Calculated properties

formula	symmetry	functional	formation enthalpy [eV atom⁻¹]
Y4N3F	Cmmm	r2SCAN	-2.12